Task: estimate the r2SCAN+rVV10 result for PuSn₂Sb (space group P4/mmm).
Answer: average volume per atom 25 Å³/atom

Q: What does r2SCAN shifted to the HSE06 gap give for Yb₃B₅O₁₂ (space group Pmna)?
A: The refractive index na at 589 nm is 1.82, the refractive index n along [010] at λ = 589 nm is 1.80 and the c-axis refractive index at 589 nm is 1.76.

Q: What does r2SCAN give for YPd7Ga2 (space group I4/mmm)?
A: The interband part of Im ε(ω) at a photon energy of 3 eV is 12 and the interband part of Im ε(ω) at a photon energy of 5 eV is 8.0.

Task: estimate the r2SCAN+rVV10 result for C₄H₁₈B₁₂ (space group C2/c).
Answer: ratio of bulk modulus to shear modulus 2.18, speed of sound (longitudinal) 3.55 km s⁻¹, sound velocity vT (shear mode) 1.89 km s⁻¹, average speed of sound 2.12 km s⁻¹, TD 310 K and κL,min 0.99 W/mK

Q: What does r2SCAN+U give for Y₃CoO₆ (space group Cmc2₁)?
A: The elastic modulus c44 is 55.9 GPa, the elastic modulus c55 is 38.6 GPa and the elastic modulus c66 is 40.3 GPa.

Q: What does r2SCAN+rVV10 give for Sr2Au4SnSb3 (space group P-4m2)?
A: The mean Bader charge on strontium atoms is 1.47 e, the mean Bader charge on gold atoms is -0.83 e, the mean Bader charge on tin atoms is 0.32 e and the mean Bader charge on antimony atoms is 0.02 e.

Q: What does r2SCAN+rVV10 give for DySbI6 (space group C2)?
A: The density-of-states mass md* for holes is 3.1 mₑ, the effective density of states for holes at room temperature is 1.4e+20 per cm³ and the energy separation between the two highest valence bands is 0.32 eV.

Task: estimate the r2SCAN+U result for strontium ferrate(IV) (space group P2₁/m).
Answer: hole mass along the b-axis 3.5 mₑ, effective mass of holes at 6° to the c-axis 8.9 mₑ and hole effective mass mh* at 6° from the (100) normal 11 mₑ

Q: What does r2SCAN give for Au₃Ga₂ (space group Pnma)?
A: The Au 5d partial density of states at the Fermi level per eV per Au atom is 0.069, the Ga 4s partial density of states at the Fermi level per eV per Ga atom is 0.095 and the Ga 4p partial density of states at the Fermi level per eV per Ga atom is 0.30.

Q: What does r2SCAN+rVV10 give for C₁₂H₁₄Cl₂N₄Pd₂ (space group P2₁/c)?
A: The ΔE_hull is 231 meV atom⁻¹, the cohesive energy is 4.69 eV/atom and the calculated density is 2.41 g/cc.

Q: What does r2SCAN give for FrBi(SeO₄)₂ (space group R-3)?
A: The NN Se–O separation is 1.62 Å, the NN Bi–O separation is 2.35 Å and the NN Fr–O separation is 3.26 Å.

Q: What does r2SCAN give for MgInSn₃ (space group Ama2)?
A: The mean Bader charge on magnesium atoms is 1.49 e, the mean Bader charge on indium atoms is -0.01 e and the mean Bader charge on tin atoms is -0.49 e.

Q: What does r2SCAN+rVV10 give for Nb5S8 (space group C2/m)?
A: The density of states at the Fermi level is 0.26 per eV per atom.

Task: estimate the r2SCAN result for Zr₆RuIr₅ (space group P2/m).
Answer: wavelength of the reflectance dip 400 nm and reflectance at the dip 44 %

Task: estimate the r2SCAN+rVV10 result for TlInP₂Se₆ (space group P-1).
Answer: electric field gradient Vzz at Tl -7.71 ×10²¹ V/m², ηQ(Tl) 0.68, electric field gradient Vzz at In -2.24 ×10²¹ V/m², ηQ(In) 0.75, magnitude of e²qQ/h at the In site 41.8 MHz and highest In NQR frequency 6.64 MHz

Q: What does r2SCAN with spin–orbit coupling give for CsNaTlAs (space group Imm2)?
A: The SOC-induced valence-band spin splitting is 23 meV and the conduction-band spin splitting Δc is 36 meV.